gaseous CH2ClCH2Cl⁻ (doublet, in loosely held pieces, anion of: 1,2-dichloroethane) was studied in ωB97X-D3(BJ), where its zero-point vibrational energy equals 1.436 eV, its ω_min (harmonic) equals 70 1/cm and its ω_max (harmonic) equals 3304 1/cm.
Within ωB97M-V/SMD//B3LYP-D4, acid hydrolysis of the Si–N bond in SiH₃-NHSiH₃ (a cluster model of H-rich nitride or polysilazane) by H₃O⁺ in aqueous solution (3 additional explicit water molecules, 1 M etchant, associative mechanism) (remark: this method missed its lab check; rough, as its top isn't a saddle; ωB97M-V's Si-N barriers are far below those from measured etch rates) is found to have a Gibbs energy of activation at 25 °C taken as the largest increase from the reactants or any preceding minimum of 38.9 kJ mol⁻¹, a log10 of the Eyring rate constant per bond (s⁻¹) at 25 °C and 1 M etchant of 6.0 and a log10 k_Eyring (second order, per bond, k in L mol⁻¹ s⁻¹, dilute limit, 25 °C) of 6.0.
gallium-doped zinc blende Al₀.₇₅Sc₀.₂₅N, 25 at.% on the cation sublattice (zero pressure, one Al₂₄Sc₁₂Ga₁₂N₄₈ SQS) was studied in r²SCAN+rVV10 (remark: not checked against measurements), where its energy relative to the wurtzite-type (B4) structure equals 84.2 meV per formula unit.
Within RPBE + dilute-defect thermodynamics, Mo₃Al₈ (space group C2/m) (0.2 at.% excess Al, monoclinic angle β = 101°) (remark: the same calculation in r2SCAN missed its lab check on diffusion in compounds) is found to have an effective activation energy for Al vacancy-mediated diffusion along the a axis at 300 °C (formation + migration) of 3.44 eV and an effective diffusion activation energy E_a at 300 °C, Al self-interstitial mechanism, a direction, sum of formation and migration energies of 4.35 eV.
An O atom (bonded to 1 Ga and 3 Zn; 3.46 Å from the defect) at interstitial H (charge -1; as a hydroxyl; nearest metals In at 2.5 Å, In at 2.6 Å, Zn at 2.6 Å, Zn at 2.8 Å and In at 2.9 Å) in amorphous In-Ga-Zn oxide (In:Ga:Zn = 1:1:2) was studied in HSE06 on r²SCAN geometries (remark: such values missed their lab check; a learned potential made the glass; metals trap two of the electrons, and in HSE06 such forms are almost never as stable as charge +1), where its ¹⁷O NMR quadrupolar coupling parameter C_Q equals -2.44 MHz.
Within ωB97M-V/SMD//B3LYP-D4, Ge-Ge bond cleavage by F⁻ in the germanium cluster model Ge(GeH₃)₂(OH)-GeH₃ in water (1 M etchant, +3 explicit H2O, direct reaction, no adduct formed) (remark: this method missed its lab check; ωB97M-V's barriers for Ge and SiGe are far above those from measured etch rates) is found to have a Gibbs energy of activation at 25 °C taken as the largest increase from the reactants or any preceding minimum of 129.8 kJ mol⁻¹, a log10 of the Eyring rate constant per bond (s⁻¹) at 25 °C and 1 M etchant of -9.9 and a log10 k_Eyring (second order, per bond, k in L mol⁻¹ s⁻¹, dilute limit, 25 °C) of -9.9.
Bis(ethylbenzene)molybdenum adsorbed on a full inhibitor layer of butanal (bound by butanal → C4H8O*; 0.9 per nm²) on amorphous Si₃N₄ with surface densities of 4.3 NH₂ and 4.3 NH per nm² (1.16 nm² supercell) was studied in optB88-vdW//r²SCAN+rVV10 (remark: not checked against measurements; crowded by its periodic images; one patch of a glass that a learned potential made; the slab has a lower form), where its adsorption energy of the intact molecule, negative when bound equals -1.38 eV.
Within scalar-relativistic Hartree-Fock, an isolated neutral Be–Re atom pair (zero of energy at infinitely separated atoms, lowest electronic state obtained) (remark: not checked against measurements; lacks spin-orbit coupling, which matters here) is found to have a pair interaction energy at an interatomic distance of 1.3 Å of 11.79 eV, a pair interaction energy at an interatomic distance of 1.4 Å of 8.263 eV, a pair interaction energy at an interatomic distance of 1.5 Å of 5.877 eV, a pair interaction energy at an interatomic distance of 1.6 Å of 4.218 eV, a pair interaction energy at an interatomic distance of 1.8 Å of 2.281 eV and a pair interaction energy at an interatomic distance of 2 Å of 1.105 eV.
Within r²SCAN+rVV10//rev-vdW-DF2, the reaction HCl* → Cl* + H* on Rh(111) precovered with 6.0 N per nm² (1.01 nm² cell) (remark: the same calculation in rev-vdW-DF2 missed its lab check on clean surfaces' barriers; the layer has a lower arrangement that the search missed; the layer rearranges into a lower form than its reference; any barrier to entering the layer is left out; the slab's lower magnetic state isn't used) is found to have an energy of the activated complex relative to the reactant in the gas phase of -0.59 eV.
the isomerization of adsorbed cyclo[SiSiSi] to adsorbed open-chain SiSiSi on the (101̄5) surface of ruthenium was studied in rev-vdW-DF2 (remark: not checked against measurements; an adsorbate's atoms are at most weakly bonded to each other), where its ΔE of reaction with adsorbates at infinite separation equals -0.92 eV.
Within HSE06 hybrid DFT, Sn_W point defect in suspended monolayer 2H-WS₂ (remark: such values missed their lab check) is found to have an E(+1/0) - E_VBM of 0.31 eV, an E_CBM - E(+1/0) of 2.05 eV, a vacuum-aligned ε(+1/0) of -5.80 eV, an E(0/-1) - E_VBM of 1.25 eV, an E_CBM - E(0/-1) of 1.11 eV and a vacuum-aligned ε(0/-1) of -4.86 eV.
Within HSE06 on r²SCAN+rVV10 geometries, h-BN-like AlN with 33.3% Cr substitution on the cation sublattice, layers constrained to be planar (zero pressure, one Al₃₂Cr₁₆N₄₈ SQS) (remark: not checked against measurements; a structure has almost no gap, so the k-mesh may be too coarse; an electronic state is unsure; sensitive to the k-mesh or electronic state) is found to have an energy relative to the wurtzite-type (B4) structure of -10.6 meV per formula unit.
The reaction Si-H* + HfCl4 → Si-Cl* + HfHCl3 on Si₀.₅Ge₀.₅(100)-(2×1) slab with one H adsorbed on each atom of the surface dimers (1.22 nm² supercell) was studied in r²SCAN+rVV10 (remark: one random arrangement of the alloy), where its d_TS(Si–Cl) of the bond formed in the reaction equals 2.22 Å, its d_TS(Hf–H) of the bond formed in the reaction equals 1.88 Å, its d_TS(Si–H) of the bond cleaved in the reaction equals 2.01 Å, its d_TS(Hf–Cl) of the bond cleaved in the reaction equals 2.62 Å, its lower bound on the magnitude of the imaginary vibrational frequency at the transition state equals 36 1/cm and its ZPE correction to E_TS (reference: separated reactants) equals -0.01 eV.
Within transition-state theory on r²SCAN+rVV10 (no better than guessing on published processes), the initial uptake of bis(ethylcyclopentadienyl)ruthenium after the inhibitor butanethiol (100 Pa; a full layer wherever it stays) on wurtzite CoO(0001) with 5.7 bridging OH per nm² (a model of cobalt's native oxide) versus methylated amorphous SiO2 (a model of SiOCH), with 2.8 Si-CH3 and 1.4 OH per nm² (gas-phase precursor at a pressure of 10 Pa) (remark: this method missed its lab check on sticking probabilities; first steps on ideal surfaces, not a film's selectivity; one patch of a glass that a learned potential made; the limits are for a further step that takes 1 s or no time; the slab may have a lower form; this approach missed its lab check on selectivity; uptake on SiOCH may be too high; uptake on oxidised Co may be too low) is found to have a lower-bound estimate of the decadic logarithm of the uptake-rate ratio of oxidised Co to SiOCH at 150 °C of -57.3 and an upper limit of log10 of the uptake rate on oxidised Co over that on SiOCH at 150 °C of -53.3.
Pb-doped, O-deficient anatase TiO₂ (2 Pb_Ti + 2 V_O in 8 f.u.) (lowest in energy of the arrangements tried, relaxed to σ_ij = 0, P1̄ space group) was studied in DFT (PBEsol) (remark: not checked against measurements; the anatase cell is probably only metastable), where its calculated band gap E_g equals 2.33 eV.
a short-circuited Ru(0001)/Hf₀.₅Zr₀.₅O₂(111)/Ru(0001) capacitor with a polar Pca2_1 film (6 cation planes thick, ordered alloy, hcp Ru strained to fit the film, abrupt single-domain model, polarization counted from cubic fluorite, polarized from bottom to top, with one added H atom just under cation plane 3 from the bottom (by its place in the cubic fluorite), one per 45 Å², neutral cell, planes counted from the interface that the polarization points away from) was studied in r²SCAN+rVV10 (remark: not checked against measurements), where its mean QTAIM charge of the cations in cation plane 1 equals 2.55 e, its mean QTAIM charge of the cations in cation plane 2 equals 2.66 e, its mean QTAIM charge of the cations in cation plane 3 equals 2.66 e, its mean QTAIM charge of the cations in cation plane 4 equals 2.67 e, its mean QTAIM charge of the cations in cation plane 5 equals 2.67 e and its mean QTAIM charge of the cations in cation plane 6 equals 2.49 e.
Within r²SCAN-D4//ωB97X-D3(BJ), the gas-phase dissociation PMe2 → PMe + CH3 (remark: not checked against measurements) is found to have a bond dissociation energy at 0 K of 2.72 eV.
Within scalar-relativistic r²SCAN, an isolated neutral In–Tl atom pair (lowest state found, classical two-body scattering using the repulsive portion of V(R), COM collision energy) (remark: not checked against measurements) is found to have a momentum-transport cross section for collisions at 100 eV of 5.87 Å², a momentum-transport cross section for collisions at 300 eV of 3.89 Å², a momentum-transport cross section for collisions at 1000 eV of 2.23 Å² and a momentum-transport cross section for collisions at 3000 eV of 1.25 Å².
A freestanding nanowire (growth direction [010], diameter 0.75 nm) of RhSi (space group Pnma) (10-atom Rh₅Si₅ repeat unit, axial transport at 300 K) was studied in PBEsol on rescaled r²SCAN geometries (remark: not checked against measurements; functionals differ widely on its moments; its moments gain little, and may vanish with more k-points), where its ballistic Landauer conductance at μ − E_F = -0.2 eV equals 3.03 G₀, its ballistic Landauer conductance at μ − E_F = -0.1 eV equals 3.14 G₀, its ballistic Landauer conductance at μ − E_F = +0.1 eV equals 4.08 G₀ and its ballistic Landauer conductance at μ − E_F = +0.2 eV equals 3.48 G₀.
*CH₃C(CH₂)CH₂ → *CH₃C(CH)CH₂ + *H on Mo₃Si(110) (Si-terminated) was studied in optB88-vdW//rev-vdW-DF2 (remark: the same calculation in rev-vdW-DF2 missed its lab check), where its barrier height from the adsorbed reactant to the transition state equals 1.06 eV.
Within transition-state theory on optB88-vdW//r²SCAN+rVV10, the reaction O-H* + MoCl5 → O-MoCl4* + HCl at a full inhibitor layer of pivalic acid (bound by tBuCOOH + OH* → C5H9O2* + H2O; 2.8 per nm²) on amorphous SiO₂ with 4.1 OH/nm² (surface cell area 1.45 nm², p = 10 Pa) (remark: not checked against measurements; one patch of a glass that a learned potential made; the slab has a lower form; with estimated vibrations) is found to have a log10 of net reaction events per site per second at 250 °C, disregarding competing reactions of -8.1, a log10 of net reaction events per site per second at 400 °C, disregarding competing reactions of -6.5 and a log10 of net reaction events per site per second at 550 °C, disregarding competing reactions of -5.4.
polar orthorhombic HfO₂ with Ti substituting for 6.25% of the cations (0 GPa, Hf₃₀Ti₂O₆₄ quasirandom supercell, single configuration, single domain, 1-axis on the long axis, 3-axis on the polarization vector as defined from cubic fluorite) was studied in DFT (PBEsol) (remark: not checked against measurements), where its stress-form piezoelectric constant (e33) equals -1.48 C m⁻², its stress-form piezoelectric constant (e31) equals -2.09 C m⁻², its stress-form piezoelectric constant (e32) equals -1.68 C m⁻², its stress-form piezoelectric constant (e15) equals -0.37 C m⁻² and its stress-form piezoelectric constant (e24) equals 0.70 C m⁻².
Within transition-state theory on rev-vdW-DF2 on r²SCAN+rVV10 geometries, Xe/graphene (one Xe atom, pristine free-standing sheet) (remark: not checked against measurements; bonds of the sheet break open; rough, by a factor of ten or more; no tunnelling) is found to have a log10 k (through-sheet barrier-crossing rate k in s⁻¹ per opening, from gas at 1 bar, 25 °C) of -318.2 and a log10 k (through-sheet barrier-crossing rate k in s⁻¹ per opening, from gas at 1 bar, 400 °C) of -137.9.
Within HSE06 hybrid DFT, a Si dangling bond (backed by three Si, a model of the Pb1 centre) near the interface of nitrided SiO2 on Si(001) (0.6 Å into the Si from interface 2) (remark: one site in one model; one charge is only metastable; this method failed its lab check) is found to have a vertical transition level relative to the Si valence band maximum, q = +1 → 0 of 0.23 eV, an energy gained by relaxing the defect in charge state 0 from the geometry of charge state +1 of 0.35 eV and a ΔQ (+1/0) of 2.8 amu^½ Å.